First-principles data

- delafossite CuTaN2 (space group R-3m): r²SCAN shifted to the HSE06 gap theoretical excess of the optical onset over the energy gap 0.22 eV, direct optical absorption onset E_onset at 10 μm⁻¹ 1.90 eV, optical absorption coefficient for vertical transitions at a wavelength of 589 nm 16 per μm, maximum theoretical PV efficiency for a 0.5-micrometer-thick absorber (direct absorption only) 23.7 %
- Ba4PuRu3O12 (space group R-3m): r²SCAN+U E_form -2.5 eV/atom
- YPuBr6 (yttrium plutonium bromide) (space group C2, no. 5): r²SCAN+rVV10 ⟨q_Bader⟩(Y) 2.08 e, ⟨q_Bader⟩(Pu) 1.92 e, ⟨q_Bader⟩(Br) -0.67 e
- KYb(SO4)2 (space group P-1, no. 2): DFT-r2SCAN first-neighbor distance r(S–O) 1.47 Å, first-neighbor distance r(Yb–O) 2.22 Å, first-neighbor distance r(K–O) 2.61 Å
- SnSi2Te6 (space group C2/c, no. 15): r²SCAN+rVV10 Te 5p orbital occupancy per atom 4.2, centre of gravity of the occupied Te 5p states with respect to the top of the valence band -2.89 eV
- K4Ac3PuO8 (potassium actinium plutonium oxide) (space group R-3m, no. 166): r²SCAN+U E_form -2.8 eV/atom
- Ba2ZnSi2O7 (space group C2/c, no. 15): DFT-r2SCAN splitting of the top two valence bands 0.04 eV
- AgSe3I (space group Pmna, no. 53): r²SCAN+rVV10 mean Bader atomic volume of silver 21.6 Å3, mean Bader atomic volume of selenium 26.9 Å3, mean Bader atomic volume of iodine 40.2 Å3
- La3Bi2Se (lanthanum bismuth selenide) (space group P-3m1, no. 164): r²SCAN+rVV10 reflectance at 450 nm 36 %, reflectance at 550 nm 36 %, reflectance at 633 nm 36 %, reflectance at 650 nm 36 %
- DyOs2Si2 (space group I4/mmm): DFT-r2SCAN (remark: metallic, and in good metals electrons carry most of the heat) Pugh's ductility index (B/G) 1.96, longitudinal speed of sound 5.03 km s⁻¹, transverse wave speed cT 2.77 km s⁻¹, Debye sound velocity vD 3.09 km s⁻¹, Debye temperature 360 K, minimum lattice thermal conductivity 0.90 W/mK
- SnGeP2 (space group Ima2, no. 46): DFT-HSE06 theoretical energy band gap 0.0 eV
- HfTiPd intermetallic (space group P4/mmm, no. 123): DFT-r2SCAN electronic density of states N(EF) with SO coupling 0.65 per eV per atom